At the LDA level, Nb2In5(100) (P4/mbm) (15.0 Å thick film) (remark: doubtful: it includes the strain energy of another functional's geometry) shows a surface energy of 1.5 J m-2.